Relaxed structures from a DFT study of the aqueous cleavage of the Ti-O bond of Ti(OH)F2-OTi(OH)3 (a cluster model of TiO2) by H3PO4; 3 further explicit waters

They can include metastable forms and fragments. Learned potentials proposed many of the starting structures.

The reactants' complex (2 F, 13 H, 12 O, 1 P and 2 Ti atoms, singlet), relaxed in B3LYP-D4 in a continuum of water:
30
pbc="F F F"
O 1.242 -1.716 -3.204
Ti 0.947 -0.754 -1.71
O 1.041 -1.809 -0.167
O -0.726 -0.105 -1.768
O 2.149 0.607 -1.521
Ti 2.451 2.166 -0.704
O 0.906 2.894 -0.281
F 3.374 1.814 0.824
F 3.384 3.285 -1.765
O -1.236 1.542 0.209
P -1.573 1.129 1.629
O -2.198 -0.231 1.787
O -2.619 2.155 2.265
O -0.307 1.307 2.558
O 1.724 -0.218 2.044
O -1.388 -2.332 0.714
O -2.512 -2.207 -1.599
H 2.102 -1.901 -3.616
H 1.621 -2.59 -0.141
H -0.996 0.517 -1.02
H 0.042 2.393 -0.072
H 2.443 0.367 1.746
H -3.443 -1.937 -1.579
H -2.388 3.092 2.145
H 0.487 0.708 2.336
H 1.514 -0.783 1.266
H -1.707 -1.446 1.184
H -2.003 -1.396 -1.835
H -1.905 -2.37 -0.169
H -0.428 -2.182 0.443

The products' complex (2 F, 13 H, 12 O, 1 P and 2 Ti atoms, singlet), relaxed in B3LYP-D4 in a continuum of water:
30
pbc="F F F"
O -3.997 -2.035 -1.654
Ti -2.591 -1.326 -0.754
O -2.071 -2.336 0.632
O -3.015 0.32 -0.159
O -1.059 -1.125 -1.863
Ti 1.065 1.901 -0.791
O -0.047 1.277 -1.984
F 1.35 3.661 -1.18
F 2.741 1.441 -1.432
O 1.111 -1.762 -0.435
P 1.193 -0.939 0.909
O 2.598 -1.297 1.495
O 0.1 -1.279 1.874
O 1.196 0.564 0.545
O -0.206 2.723 0.649
O -1.536 0.936 2.047
O 4.43 -0.217 0.011
H -4.196 -2.986 -1.678
H -1.293 -2.042 1.178
H -2.569 0.63 0.672
H -0.464 0.35 -1.983
H 0.308 -1.568 -1.004
H -1.038 -1.567 -2.728
H -1.885 1.13 2.93
H -0.768 3.479 0.418
H -0.736 2.093 1.225
H -0.968 0.13 2.13
H 5.061 0.331 0.503
H 3.371 -0.9 0.958
H 3.912 0.413 -0.534

An intermediate (2 F, 13 H, 12 O, 1 P and 2 Ti atoms, singlet), relaxed in B3LYP-D4 in a continuum of water:
30
pbc="F F F"
O -0.556 1.466 -2.046
Ti -2.178 1.691 -1.159
O -3.168 0.165 -1.464
O -3.042 3.177 -1.666
O -1.663 1.668 0.559
Ti -0.479 0.742 1.608
O 1.058 1.385 0.273
F 0.032 2.138 2.68
F -1.66 0.082 2.826
O -1.836 -2.15 -1.15
P -0.377 -1.835 -0.621
O 0.348 -3.1 -0.331
O 0.378 -1.05 -1.771
O -0.541 -0.891 0.58
O 1.136 -0.247 2.599
O 2.309 -2.311 1.386
O 3.242 -0.103 0.025
H -0.321 1.939 -2.861
H -3.97 0.149 -2.011
H -3.226 3.989 -1.164
H 1.877 0.813 0.177
H -2.398 -1.332 -1.29
H 0.717 1.534 -0.634
H 0.043 -0.127 -1.949
H 1.835 0.297 2.995
H 1.574 -1.048 2.193
H 2.777 -3.007 1.871
H 1.645 -2.756 0.799
H 3.409 -0.312 -0.906
H 3.035 -0.967 0.451

An intermediate (2 F, 13 H, 12 O, 1 P and 2 Ti atoms, singlet), relaxed in B3LYP-D4 in a continuum of water:
30
pbc="F F F"
O 3.607 -2.085 -1.647
Ti 1.97 -1.594 -1.11
O 0.992 -0.813 -2.465
O 0.979 -3.041 -0.518
O 2.055 -0.394 0.215
Ti 1.23 0.796 1.322
O 0.27 2.142 2.763
F 1.193 -0.302 2.784
F 2.68 1.868 1.548
O 0.447 1.991 -0.086
P -0.939 1.289 -0.244
O -2.139 2.147 -0.042
O -1.047 0.633 -1.682
O -0.708 0.168 0.829
O -1.563 3.9 1.971
O -2.744 -1.699 -1.696
O -1.32 -2.26 0.363
H 4.476 -1.781 -1.337
H 1.352 -0.58 -3.336
H 1.355 -3.901 -0.266
H -0.137 1.686 3.517
H -1.861 3.366 1.192
H -0.445 -2.669 0.045
H -0.246 0.104 -1.993
H -0.38 2.851 2.483
H -1.191 4.713 1.596
H -2.578 -2.249 -2.478
H -1.082 -1.295 0.624
H -1.916 -2.149 -0.467
H -2.311 -0.841 -1.886

An intermediate (2 F, 13 H, 12 O, 1 P and 2 Ti atoms, singlet), relaxed in B3LYP-D4 in a continuum of water:
30
pbc="F F F"
O 1.354 -0.08 -0.861
Ti -0.423 -1.312 -1.057
O -1.013 -0.063 -2.307
O -1.542 -2.711 -1.32
O -1.117 -0.539 0.427
Ti -1.085 0.873 1.553
O 0.802 -2.127 -2.7
F -2.533 0.435 2.565
F 0.354 0.304 2.578
O 0.237 1.998 0.42
P -0.882 2.858 -0.267
O -0.774 4.331 -0.123
O -0.936 2.495 -1.805
O -2.102 2.178 0.457
O 0.83 -2.664 0.058
O 2.411 -1.095 1.479
O -0.94 2.564 3.045
H 1.995 -0.391 -0.185
H -1.149 -0.298 -3.239
H -1.441 -3.44 -1.952
H 1.305 -2.928 -2.477
H 0.345 -3.353 0.538
H 1.464 -2.243 0.701
H -0.975 1.507 -2.014
H 1.45 -1.504 -3.068
H 1.046 0.795 -0.502
H 3.203 -1.295 2.001
H -1.605 3.264 2.934
H -0.085 3.023 3.067
H 1.805 -0.582 2.055

An intermediate (2 F, 13 H, 12 O, 1 P and 2 Ti atoms, singlet), relaxed in B3LYP-D4 in a continuum of water:
30
pbc="F F F"
O 0.345 2.345 0.183
Ti 0.2 0.488 1.173
O 1.227 0.654 2.425
O -1.422 1.229 2.234
O 1.413 -0.181 -0.259
Ti 1.485 -0.244 -2.321
O 0.907 1.531 -2.243
F 1.544 -0.29 -4.144
F 3.302 -0.212 -2.139
O 1.505 -2.314 -2.11
P -0.027 -2.46 -1.952
O -0.601 -3.424 -3.085
O -0.54 -2.994 -0.654
O -0.432 -0.983 -2.267
O -0.47 -1.465 1.458
O -1.365 1.622 4.825
O -1.72 0.376 -0.386
H 0.562 2.176 -0.788
H -0.306 -3.207 -3.987
H -1.412 1.377 3.229
H 0.499 1.97 -3.006
H 2.24 -0.53 0.111
H -1.94 1.254 -0.73
H -0.882 2.436 5.043
H -0.065 -1.971 2.18
H -0.497 -2.071 0.645
H -0.871 0.917 5.273
H -2.337 1.132 1.929
H -1.354 -0.124 -1.158
H 1.015 2.962 0.521

An intermediate (2 F, 13 H, 12 O, 1 P and 2 Ti atoms, singlet), relaxed in B3LYP-D4 in a continuum of water:
30
pbc="F F F"
O 2.207 -0.179 -1.103
Ti 0.877 -1.79 -0.582
O -0.382 -0.672 -1.904
O -0.247 -3.22 -0.683
O 0.145 -0.816 0.798
Ti -0.597 0.239 2.014
O 1.61 -2.403 -2.573
F -1.591 -1.008 2.945
F 0.763 0.327 3.228
O 1.3 2.246 -0.888
P -0.092 2.395 -0.337
O -0.369 3.977 -0.301
O -1.193 1.703 -1.132
O -0.187 1.918 1.149
O 2.27 -2.593 0.257
O -2.404 0.405 0.817
O -1.719 1.642 3.357
H 3.066 -0.188 -0.653
H -0.699 0.248 -1.647
H -1.088 -3.245 -1.167
H 1.677 -3.363 -2.704
H -2.146 0.876 -0.027
H 3.096 -2.21 0.588
H -0.094 -0.628 -2.829
H 2.472 -2.033 -2.827
H 1.855 0.769 -1.03
H -2.795 -0.443 0.555
H -2.563 1.318 3.711
H -1.91 2.511 2.968
H -1.262 4.216 0

An intermediate (2 F, 13 H, 12 O, 1 P and 2 Ti atoms, singlet), relaxed in B3LYP-D4 in a continuum of water:
30
pbc="F F F"
O -1.703 4.269 -0.345
Ti -1.42 2.515 -0.17
O -2.987 1.587 0.028
O -0.344 2.143 1.229
O -0.496 1.864 -1.679
Ti 0.584 -0.042 -1.905
O 1.572 -1.514 -1.811
F -0.554 -0.47 -3.274
F 1.672 0.969 -2.989
O -0.406 -0.611 1.94
P -1.174 -1.303 0.723
O -1.014 -2.783 0.727
O -2.677 -0.9 0.977
O -0.73 -0.582 -0.556
O 1.724 0.771 -0.258
O 2.179 -1.127 1.619
O 1.574 -3.321 0.148
H -1.28 5.004 0.131
H -3.868 1.995 0.06
H -0.401 1.279 1.697
H 1.619 -2.242 -1.128
H 0.579 -0.808 1.945
H -0.279 2.49 -2.39
H -2.895 0.024 0.661
H 2.01 0.087 0.4
H 1.231 1.43 0.272
H 2.173 -2.023 1.203
H 2.851 -1.135 2.317
H 1.85 -4.245 0.051
H 0.609 -3.32 0.376

An intermediate (2 F, 13 H, 12 O, 1 P and 2 Ti atoms, singlet), relaxed in B3LYP-D4 in a continuum of water:
30
pbc="F F F"
O -1.102 0.088 -1.93
Ti -0.441 -1.55 -1.139
O 0.991 -2.52 0.13
O 1.379 -1.171 -2.184
O -1.579 -1.416 0.478
Ti -1.456 0.164 1.763
O -2.494 1.114 0.095
F -0.537 -0.714 3.053
F -3.106 -0.284 2.387
O 0.205 0.452 0.694
P 1.053 1.652 0.214
O 0.549 2.007 -1.242
O 0.681 2.891 1.127
O 2.527 1.434 0.238
O -1.376 1.883 2.463
O -1.106 -2.771 -1.996
O 3.209 -1.093 -0.28
H -1.506 0.064 -2.81
H 0.693 -2.651 1.044
H 1.357 -0.37 -2.733
H -2.101 0.803 -0.768
H -2.438 2.082 0.08
H 3.092 -0.138 -0.024
H -0.126 2.703 1.69
H 2.21 -1.118 -1.634
H -2.143 2.478 2.485
H -2.371 -1.973 0.531
H -0.109 1.336 -1.616
H 4.158 -1.288 -0.292
H 1.888 -2.094 0.176

An intermediate (2 F, 13 H, 12 O, 1 P and 2 Ti atoms, singlet), relaxed in B3LYP-D4 in a continuum of water:
30
pbc="F F F"
O -0.327 0.287 -1.936
Ti -2.158 0.008 -0.889
O -3.282 0.189 -2.07
O -1.807 2.042 -0.442
O -0.457 -0.172 1.097
Ti 1.396 1.027 1.424
O 1.43 0.424 3.112
F 0.099 2.359 1.465
F 2.835 2.106 1.574
O 1.751 -1.444 -1.865
P 1.835 -1.715 -0.395
O 0.622 -2.384 0.23
O 3.148 -2.597 -0.153
O 2.103 -0.373 0.412
O -3.171 -0.336 0.648
O 1.395 2.058 -0.909
O -1.594 -2.002 -1.179
H 0.224 1.049 -1.622
H 0.339 -0.445 -2.033
H -2.584 2.611 -0.32
H 1.1 -0.445 3.4
H -1.099 -0.14 1.824
H -2.276 -2.676 -1.026
H 3.284 -2.867 0.772
H -0.178 -1.125 0.981
H -4.136 -0.36 0.563
H 2.25 1.957 -1.357
H -0.771 -2.288 -0.682
H -1.177 2.243 0.288
H 1.208 3.011 -0.91

The products' complex (2 F, 13 H, 12 O, 1 P and 2 Ti atoms, singlet), relaxed in B3LYP-D4 in a continuum of water:
30
pbc="F F F"
O -4.091 -1.257 0.797
Ti -2.344 -0.886 0.603
O -1.979 -0.234 -1.037
O -1.352 -2.437 0.826
O -1.801 0.337 1.863
Ti 1.125 1.89 -0.411
O -0.528 2 -1.201
F 1.405 3.676 -0.142
F 2.135 1.775 -1.921
O 1.184 -2.078 1.292
P 1.898 -1.259 0.154
O 1.848 -2.107 -1.167
O 3.301 -0.958 0.558
O 1.046 0.011 -0.108
O 0.287 1.964 1.558
O -0.352 -1.943 -2.508
O 3.015 1.719 0.715
H -4.799 -1.147 0.14
H -1.489 0.632 -1.142
H -1.738 -3.262 1.165
H -1.021 2.826 -1.338
H 0.204 -2.269 1.131
H -2.383 0.66 2.571
H -0.199 -1.515 -3.365
H 0.013 2.84 1.872
H -0.49 1.351 1.701
H -0.964 -1.339 -2.023
H 3.343 0.78 0.715
H 0.977 -2.046 -1.701
H 3.746 2.275 0.403

The reactants' complex (2 F, 13 H, 12 O, 1 P and 2 Ti atoms, singlet), relaxed in B3LYP-D4 in a continuum of water:
30
pbc="F F F"
O 2.714 -2.653 -2.411
Ti 1.756 -1.517 -1.383
O 2.073 -1.795 0.43
O 0.005 -1.687 -1.622
O 2.248 0.22 -1.759
Ti 1.863 1.93 -1.488
O 0.114 2.116 -1.325
F 2.647 2.433 0.079
F 2.449 2.937 -2.864
O -1.472 0.203 -0.534
P -1.952 0.138 0.891
O -3.375 0.749 1.088
O -1.014 0.925 1.862
O -2.141 -1.321 1.406
O -0.083 -2.766 1.82
O 1.499 0.502 1.881
O -3.805 3.005 -0.106
H 2.351 -3.365 -2.963
H 2.91 -2.18 0.739
H -0.628 -1.015 -1.226
H -0.528 1.398 -1.02
H 0.706 -2.45 1.313
H -3.028 3.584 -0.037
H 0.002 0.74 1.821
H -1.293 -1.893 1.543
H -0.243 -3.67 1.508
H 1.973 1.226 1.433
H -3.54 1.632 0.609
H -3.94 2.885 -1.061
H 1.735 -0.311 1.376

The reactants' complex (2 F, 13 H, 12 O, 1 P and 2 Ti atoms, singlet), relaxed in B3LYP-D4 in a continuum of water:
30
pbc="F F F"
O 0.079 -1.327 -1.277
Ti 0.083 0.705 -1.933
O -1.558 -0.196 -3.139
O -1.606 0.776 -0.572
O 1.235 1.144 -0.615
Ti 2.513 0.97 0.654
O 2.54 -0.65 1.41
F 3.925 0.765 -0.508
F 3.398 2.312 1.546
O 0.252 -2.035 1.271
P -0.827 -1.454 2.14
O -1.187 -0.005 1.929
O -0.351 -1.683 3.649
O -2.115 -2.374 1.923
O 0.925 1.632 1.989
O 1.209 0.205 -3.303
O -0.411 2.348 -2.553
H 0.147 -1.582 -0.311
H -1.49 -0.057 -4.097
H -1.461 0.472 0.37
H 1.725 -1.228 1.388
H 1.185 1.753 2.916
H -0.611 -1.886 -1.667
H -0.895 -1.238 4.321
H -2.46 0.066 -2.891
H 0.112 1.053 1.998
H 1.701 -0.629 -3.242
H -2.003 1.659 -0.514
H -1.117 2.512 -3.197
H -2.936 -2.028 2.314

A reactant or product on its own (2 F, 3 H, 5 O, 1 P and 1 Ti atoms, singlet), relaxed in B3LYP-D4 in a continuum of water:
12
pbc="F F F"
O 0.185 -0.484 -2.938
P -0.282 -0.552 -1.547
O 0.329 -1.81 -0.806
O -1.86 -0.675 -1.508
O 0.072 0.691 -0.662
Ti 0.701 1.319 0.944
O 0.856 -0.062 2.032
F 2.312 2.04 0.713
F -0.456 2.496 1.597
H 0.224 -1.83 0.164
H -2.271 -0.693 -0.624
H 0.19 -0.442 2.635
